Calculated properties

GGA-PBEsol run on NaAgN2O4 in Fdd2, (100) surface, 9.6 Å film finished: E_vac − E_CBM = 3.56 eV
HSE run on In2Ga3AlAs6 in Pmm2 finished: calculated largest Eg near the Fermi energy = 0.967 eV, calculated highest occupied to lowest unoccupied eigenvalue gap = 0.967 eV
BLYP run on InNb2Pd9 in No. 123, substitutional Pt on the Pd site (Pt_Pd) (site 4 of 4), site fraction 1/18 (remark: doubtful: it includes the strain energy of another functional's geometry) finished: energy of substitution = -0.27 eV
HISS run on K2NaNbSe4 (100) in No. 121, 12.0 Å slab finished: E_vac − E_CBM = 3.66 eV
PET-OMat-S (machine-learned potential) run on GePtSn in No. 216, neutral Ge-on-Sn antisite (Ge_Sn), 24-atom cell, chemical potentials of the pure elements finished: defect formation energy = 0.17 eV
LDA+U run on INU in No. 129, nanosheet, 2-layer slab finished: maximum spin magnetic moment on a single atom = 2.001 Bohr magnetons
r²SCAN+SOC run on AlCu2InS2Se2 (100) in No. 5, 8.3 Å slab (remark: doubtful: it includes the strain energy of another functional's geometry) finished: surface energy γ = 0.97 J/m²
GGA-PBEsol run on ZrHf2Se in Cmcm finished: isotropic aggregate VS = 2.292 km/s, θD from elastic constants = 282.5 K
HLE16 run on Li3YAs2, (10-10) film, about 11 Å thick (on the ordered crystal's own axes), with Ag for the outermost Li finished: E_vac − E_CBM = 4.72 eV
r²SCAN+D3(BJ) run on ordered WS1.5Se0.5 in No. 44, neutral O interstitial defect (O_i), 24-atom simulation cell finished: largest displacement of a host atom = 0.274 Å
GGA-PBEsol run on Rh7W in No. 225 finished: density of states within about 0.4 eV of the Fermi energy = 1.046 states/eV per atom
WC run on CdMgO6Zn4 (100) in No. 12, 6.5 Å slab finished: E_vac − E_CBM = 4.55 eV